Calculated properties

According to PET-MAD-S 1.6+D3(BJ) (machine-learned potential), Ba₂SrO₃ (space group P3̄m1) (remark: without LO-TO splitting) has a highest zone-center phonon of 417 cm⁻¹. At the DD-PBE0 level, Hg₂PI₂ (space group P1̄) shows a calculated smallest direct gap of 2.374 eV. According to r2SCAN, SrHfO₃ (space group Cmcm) ((001) biaxial strain, ε = -2%) has a longest distance from Sr to its first shell of neighbours of 2.955 Å and a strain normal to the (001) plane of 1.614 %. According to HSE06, AgCu (space group P4/nmm) (remark: doubtful: it includes the strain energy of another functional's geometry) has a formation energy of 0.05 eV per atom. According to LDA, Si₇C (space group Cm) has a volume of 16.8 Å³ per atom. At the PBEsol level, Zn₂Al₃ (space group R3̄m) shows a bulk modulus of 85 GPa. At the optB88-vdW level, Y2CN2O2 (space group P-3m1) (+2.25% shear strain between [11-20] and [1-100]) shows an energy relative to the unstrained cell of 1.068 meV/atom and a shear stress of 1.082 GPa. At the r2SCAN level, Li₂KInCl₆ (space group R3̄) shows a formation energy of -1.86 eV per atom. At the LDA (VWN) level, CuHg₂AlSe₄ (space group I4̄2m) shows a calculated band gap of 0.00 eV. According to WC, Ba2CaBi2 (space group P-3m1) (remark: doubtful: the gap is so narrow that the bands may be crossed or inverted) has a calculated band gap of 0.08 eV. According to PBEsol, ordered NaAgSe₀.₅Te₀.₅ (space group P6̄m2) (remark: without LO-TO splitting) has a highest zone-center phonon of 177 cm⁻¹. According to r2SCAN, NiFe5 (space group P2/m) (remark: without LO-TO splitting) has a highest zone-center phonon of 312 cm⁻¹.